Calculated properties

the decomposition of surface-bound CH3C(CH)OH to surface-bound CH2C(CH)OH and hydrogen adatom on Ru(0001) was studied in rev-vdW-DF2, where its C-H bond length in the transition state (breaking bond) equals 1.52 Å, its magnitude of the imaginary vibrational wavenumber at the saddle point, slab kept rigid equals 917 cm^-1, its total net Bader charge of the adsorbed species in the TS geometry equals -0.43 e and its zero-point energy correction to the forward activation energy equals -0.15 eV.